Computed values

Ga2PSb [R-3m] by SCAN (remark: doubtful: it includes the strain energy of another functional's geometry) → E_f 0.03 eV atom⁻¹
monoclinic TaWVP3 [Cm, #8] by PET-OMAD-S (machine-learned potential) → E_f -0.82 eV atom⁻¹
monoclinic Na2CoGaO4 [C2/m, #12] by GGA-PBEsol → E_f -1.61 eV atom⁻¹
tetragonal La2Rh2In [P4/mbm, #127] by rSCAN (remark: doubtful: it includes the strain energy of another functional's geometry) → E_f -0.79 eV atom⁻¹